zinc-blende SnC (F-43m), (110) surface, 8.9 Å film, hydrogen-capped by rSCAN → ionisation energy 4.7 eV